{"compound": "heavily bromine-doped β-Ga₂O₃ (C2/m) with dopants occupying 2.78% of the oxygen sites (1.6×10²¹ atoms/cm³)", "system": "periodic array of neutral dopants, site beside 3 Ga (1 of them tetrahedral), at the undoped r2SCAN lattice, no spin-orbit coupling", "method": "LAK on r²SCAN geometries", "remark": "not checked against measurements; forms that distort the whole host were lower", "doping-induced shift of the lowest sublevel of the split valence band edge [eV]": -0.275, "spectral weight (SW) of the lowest of the levels split from the top of the valence band [%]": 12, "doping-induced shift of the second-lowest VBM-derived level [eV]": -0.017, "spectral weight of the second-lowest sublevel of the split valence band edge [%]": 8, "shift on doping of the third-lowest level into which the valence band edge splits [eV]": 0.098, "spectral weight of the third-lowest level into which the valence band edge splits [%]": 69}
{"compound": "beta-Ga2O3", "space_group": "C2/m", "system": "Au on Ga's site, on the 4i site with 6 O neighbours at a mean 2.00 Å", "method": "DFT-HSE06", "highest stable charge state [e]": 2, "minimum stable charge q_min [e]": -2}